First-principles data

Crystal & Symmetry & Case & Method & Remark & Defect formation energy [eV] \\
\hline
ZrWMo2S8 & P-6m2 & neutral S vacancy (site 2 of 4), 36-atom cell, from the pure elements & rVV10 & - & 3.57 \\
Ta2W4Mo & R-3m, rhombohedral & neutral H_i center, supercell size: 28 atoms, reference: pure elements & PET-OMAD-S (machine-learned potential) & - & 0.16 \\
Mg2TaAlB8 & P6/mmm & neutral Al-on-Ta antisite, 48-atom cell, from the pure elements & r2SCAN & - & 2.20 \\
NbMoAlC & P63mc, hexagonal & neutral v_Al center, supercell size: 32 atoms, reference: pure elements & PBEsol & doubtful & 2.75 \\